Computed values

Compound	Case	Theory	Remark	Result
SiO2 (amorphous, surface OH: 4.1 nm⁻²)	band of the antisymmetric Si-O stretch of O bonded to two Si (the higher in wavenumber of 2 such; one mode per cell) at the reacting site after the step O-H* + O-SiMe2(NMe2)* → (O)2SiMe2* + HNMe2 (earlier: SiMe2(NMe2)2 binds at O-H and loses NMe2 as HNMe2), 1.5 nm² per periodic cell	GGA-PBEsol	not checked against measurements; one small patch, and a learned potential made the glass; the product may have lower forms; rough, from few k-points	infrared intensity (per cell, summed over both in-plane directions) 270 km/mol
(110)-oriented silicon with hydrogen surface termination outside the reaction site	band of the bend of SiH bonded to three Si (4 modes per cell) at the reacting site before the step BH3(g) → BH2* + H* (at two bonded surface atoms (bare Si and bare Si)), 1.3 nm² per periodic cell	rev-vdW-DF2	not checked against measurements	infrared intensity (per cell, field normal to the surface) 2.5 km/mol